Simulation summary

Al1 Ni1 Ru2 [Pmm2, #25] by rSCAN => density of states within about 0.2 eV of the Fermi level 0.616 states/eV per atom, mean Fermi velocity 3.459 10⁵ m/s
PdAl2 [Fm-3m] by r2SCAN meta-GGA => density of states within about 0.2 eV of the Fermi level 0.368 states/eV per atom, mean Fermi velocity 11.06 10⁵ m/s, shear modulus (Hill average) 38.46 GPa, Young's modulus (Hill average) 104.4 GPa, elastic constant C11 164.7 GPa, elastic constant C12 99.80 GPa